Computed values

The lithium-manganese pair (Li<sub>i</sub>–Mn<sub>Ga</sub>) in wurtzite gallium nitride in P6<sub>3</sub>mc (charge +1, spin 2, about C1 symmetry, nucleus: Mn with 4 N at 1.91 to 2.13 Å and 1 Li at 2.35 Å, part of the defect and with the most spin) was studied in HSE06 (remark: not checked against measurements), where its C<sub>Q</sub>(⁵⁵Mn) equals -50.5 MHz and its EFG asymmetry parameter η equals 0.66.